NaPb₄Se₅ (Immm, No. 71), (105)-oriented surface by r²SCAN+rVV10 → vacuum work function 5.0 eV
YAG (Y3Al5O12) (Ia-3d) by HSE06 → net magnetization 0.0 μB per atom